Computed values

When a two-dimensional (2D) nanosheet of IrPt₂S₆ (C2/m, monoclinic) (1L) is calculated with r2SCAN+SOC, the calculated Eg is 0.00 eV.
We ran r2SCAN meta-GGA on Al-site Mg (site 1 of 2) in defect chalcopyrite CdAl₂Se₄ (I4̄, tetragonal) (1 in every 10 substituted) and found that its substitution energy is 1.10 eV.